Simulation summary

At the r²SCAN+rVV10//rev-vdW-DF2 level, CHCCCHCC adsorbed on the Ru(10-11) surface (remark: the same calculation in rev-vdW-DF2 missed its lab check) shows a formation energy with CH4(g) and H2(g) as reference states of 6.52 eV.
At the HSE06 level, interstitial O in amorphous InGaZnO4 of low density (5.53 g/cm³) (at a site where it rests at charge 0 as a peroxide ion, with O bonded to Ga at 1.87 Å, Zn at 1.95 Å, and O bonded to Zn at 1.96 Å, Zn at 2.19 Å, Fermi level at the conduction band minimum, against ½O2) (remark: a learned potential made the glass; not checked against measurements, and a related check on crystals missed; a single hole may be bound too weakly; one site in one model) shows a defect formation energy, q = -1 of -0.04 eV.